Computed values

compound	space group	case	measured	theory	remark	result
InBP2	#160	substitutional sulfur impurity at the phosphorus site (next to 3 B), 6.25% S	-	r2SCAN	doubtful: the cells may differ in a second way, such as a distortion that only some of them made, so their differences needn't come from the stated change	density of states within about 0.4 eV of the Fermi level 0.163 states/eV per atom
Al3PSb2	#6	neutral vacancy on the antimony sublattice (site 2 of 4), 48-atom cell, from the pure elements	-	r2SCAN	-	formation energy 3.69 eV
magnesium cadmium mercury sulfide (MgCd3Hg3S7)	#8	substitutional gold impurity at the mercury site (site 3 of 3), 11.1% Au	-	LDA	-	calculated widest gap near the Fermi level 0.513 eV; calculated gap between filled and empty levels 0.000 eV
lithium scandium niobium oxide (LiSc2NbO6)	#146	neutral vacancy on the niobium sublattice, 40-atom cell, from the pure elements	-	r2SCAN+rVV10	-	formation energy 17.12 eV
V-Mn-Al compound VMnAl2	#123	neutral antisite aluminum on the vanadium sublattice, 32-atom cell, from the pure elements	-	PBEsol	-	formation energy 0.05 eV
Rh-Ag-Zn compound Rh2AgZn3	#65	(010) surface plane, 19.0 Å film	-	r2SCAN	-	density of states within about 0.2 eV of the Fermi level 0.238 states/eV per atom
yttrium palladium platinum silicide (Y2Pd3Pt3Si)	#1	-	-	PBEsol	doubtful: the cell and its end members may not have kept one structure	energy of mixing from Y2Pt6Si and Y2Pd6Si in the R-3m structure -13.91 meV/atom
BaCa2RuFe2O9	#156	-	-	HSEsol	-	magnetic moment 0.80 μB/atom
Sn2O3	C2/m	sheet, 1 layer	-	LDA	-	ionization potential 5.52 eV
yttrium zirconium arsenide (Y2ZrAs3)	#139	-	-	mBEEF	doubtful: it includes the strain energy of another functional's geometry	formation energy -1.52 eV/atom
MgSe	R3m	P substituting for Se (site 3 of 3), 1 in 12	undoped MgSe (zinc blende, F-43m): band gap 4.05 eV (300 K)	AK13	-	calculated widest gap near the Fermi level 4.419 eV; calculated gap between filled and empty levels 0.000 eV
DyAl3B4O12	#155	-	-	r2SCAN50	-	largest spin moment on one atom 4.903 μB
La2AuGe	Fm-3m	(110) surface, 7.9 Å film	-	r2SCAN+SOC	doubtful: it includes the strain energy of another functional's geometry	surface energy 0.79 J/m2
ordered La4As2.5P0.5	#82	neutral vacancy on the arsenic sublattice (site 2 of 2), 28-atom cell, from the pure elements	-	PET-OMAD-S (machine-learned potential)	-	formation energy 2.89 eV
bismuth aluminum oxide (BiAl3O6)	#5	-	-	PBEsol	doubtful	hole mass (harmonic mean over directions) 2.590 m_e
orthorhombic SrCuO2	-	substitutional yttrium impurity at the strontium site, 1 in 8	-	r2SCAN+SOC	doubtful: it includes the strain energy of another functional's geometry	substitution energy -1.59 eV